Computed values

Within PBEsol on HSE06 geometries, C on O's site next to Ti on Zr's site in monoclinic ZrO2 in P21/c (charge -1, spin 1/2, on the O site with 4 Zr at a mean 2.21 Å, about C1 symmetry, nucleus: O with 3 Zr at 2.12 to 2.21 Å and 1 Ti at 2.32 Å, 2.57 Å from the atom with the most spin) (remark: this charge is never the stable one) is found to have an isotropic ¹⁷O hyperfine constant A_iso of -17.8 MHz, a ¹⁷O dipolar hyperfine coupling T (A∥ = a_iso + 2T) of -10.2 MHz, a ¹⁷O quadrupolar coupling constant CQ of -1.46 MHz and an atomic spin population (Voronoi partitioning) of 0.067 electrons.
Within one-shot HSE06 on r2SCAN+rVV10 orbitals and geometries, a polar o-phase (Pca21) ZrO2 (001) film with 6 layers of metal ions and vacuum on both sides (P along [001], 1×2 supercell, 2 each of OH⁻ on the (+) polar surface and H⁺ on the (−) polar surface, Zr-site doping with 2 In plus 1 O vacancy per 53 Å² supercell, In in cation layer 1 counted from the (−) surface) (remark: not checked against measurements) is found to have an E_sol per In (bixbyite In2O3 → monoclinic ZrO2) of -0.147 eV per In.
Within harmonic transition-state theory on r2SCAN+rVV10//rev-vdW-DF2, the dissociation of adsorbed NH3 into adsorbed NH2 and H on PF3-precovered Ru(0001) (2.9 PF3 per nm²) (A = 1.02 nm²) (remark: the same calculation in rev-vdW-DF2 missed its lab check on clean surfaces' barriers; any barrier to entering the layer is left out) is found to have a log10 of the reactive uptake coefficient at 300 °C, excluding site blocking by the layer of -1.0.
S on Si's site next to Zn on Si's site in diamond cubic Si in Fd-3m (charge +1, spin 1/2, about Cs symmetry, nucleus: Si with 4 Si at 2.35 to 2.36 Å, 3.81 Å from the atom with the most spin, mean of 2 alike, the lower in isotropic coupling's size of 2 such) was studied in hybrid DFT (HSE06) (remark: probably depends on the cell's size; the isotropic part lacks core polarization), where its isotropic part of the ²⁹Si hyperfine tensor equals -3.71 MHz and its ²⁹Si anisotropic HFCC A_aniso (A∥ = A_iso + 2A_aniso) equals -2.50 MHz.
Within HISS, a vacancy of Si next to interstitial H in alpha-quartz SiO2 in P3221 (net spin 1 μB at charge 0 and 0 μB at charge -1, in a metastable form at charge 0 and -1) is found to have a total mass-weighted distortion ΔQ (0/-1) of 2.97 amu^½ Å and a maximum ionic displacement between the 0 and -1 charge states of 0.38 angstrom.
the aqueous reaction Si(NH2)2F-N(SiH3)2 + H3PO4 + H3O⁺ (Si–N cleavage, silicon nitride cluster model) (3 extra explicit H2O, [preassociated etchant] = 1 M, associative mechanism) was studied in PBE0-D3(BJ)/SMD//B3LYP-D4 (remark: this method missed its lab check; no saddle was found, so a constrained structure stands in for it), where its free energy of the Si–O bond-forming transition state TS1 relative to the isolated reactants at 25 °C equals -1.4 kJ mol⁻¹ and its G(TS3, Si-O forming) − G(separated reactants) at 25 °C equals -56.7 kJ mol⁻¹.
An In atom (with a share of the trapped electrons; neighbours O at 2.14, 2.19, 2.22 and 2.32 Å; nearest metal In at 2.96 Å; 2.68 Å from the defect) at interstitial H (charge -1; as a hydroxyl; nearest metals Ga at 2.4 Å, In at 2.6 Å, In at 2.7 Å, In at 2.8 Å and In at 2.9 Å) in amorphous In-Ga mixed oxide with a molar In-to-Ga ratio of 3:1 was studied in r2SCAN ΔSCF (remark: not checked against measurements; a learned potential made the glass; metals trap two of the electrons, and in HSE06 such forms are almost never as stable as charge +1; includes a lasting rearrangement of the glass; without the cell's charged background, about 0.2 eV higher per unit of positive charge), where its XPS chemical shift ΔEb of the In 3d level relative to its mean in the defect-free film equals -0.26 eV.
Within hybrid DFT (HSE06), H_i in the SiO2/Si(001) interface region under +1.5% biaxial strain (1.2 Å inside a-SiO2 from interface 1, coordinated by 1 Si (q = +1) or 1 H (q = -1)) (remark: one site in one model; its rebonding leaves an atom further out short of a bond; the H stays a proton, with its electrons on the stack's own atoms) is found to have a spin-only total magnetic moment of the supercell, charge state 0 of 1 Bohr magnetons, a d(H–O), shortest bond of the H atom, q = 0 of 0.962 angstrom, an IAO charge of the H atom, charge state 0 of 0.40 e and a highest Hirshfeld atomic spin density, on Si, q = 0 of 0.50 Bohr magnetons.
the reaction of the OH⁻ anion with Ge(SiH3)(OH)2–SiH3 (model compound for SiGe) that cleaves the Ge–Si linkage in water (no added explicit water, 1 mol L⁻¹ etchant, associative reaction path) was studied in r2SCAN-D4/SMD//B3LYP-D4 (remark: this method missed its lab check; with so few waters the barrier may be far off; ωB97M-V's barriers for Ge and SiGe are far above those from measured etch rates), where its free energy of activation ΔG_act (25 °C, max. rise from reactants or any prior minimum) equals 47.7 kJ mol⁻¹ and its per-bond log10 TST rate (rate in s⁻¹) for 1 M etchant at T = 25 °C equals 4.4.
a single Na adatom on Pd(100) was studied in transition-state theory on PBEsol (remark: the same calculation in r2SCAN+rVV10 missed its lab check on barriers), where its hopping rate per path in the easiest direction at 25 °C equals 7.4e+09 s⁻¹, its hopping rate per path in the easiest direction at 100 °C equals 2.3e+10 s⁻¹ and its hopping rate per path in the easiest direction at 250 °C equals 8.6e+10 s⁻¹.
Within ωB97X-D3(BJ), the reactant complex of the gas-phase ligand exchange Al(CH3)2Cl + Al(N(CH3)2)3 → Al(N(CH3)2)(CH3)2 + Al(N(CH3)2)2Cl (total electron spin 0) is found to have a separation of the aluminum and chlorine atoms between which the reaction forms a bond of 4.31 angstrom and a MBO(Al–Cl) for the bond formed during the reaction of 0.00.
Within LAK ΔSCF on r2SCAN geometries, an added Si atom (bonded to 8 Mo at 2.50 to 2.96 Å; 0.3 Å into the electrode from the electrode's outer plane) at Si on Mo's site (0.3 Å into the electrode from the electrode's outer plane) in a stack of Mo(110)/a-Al2O3/Mo(110) (+6.2 O/nm²) (remark: atoms' shifts narrowly missed their lab check; one small model of the interface; the stack has a lower, rebuilt form) is found to have a Si 2p XPS peak position in binding energy (EF = 0, calibrated to one measured peak) of 99.20 eV.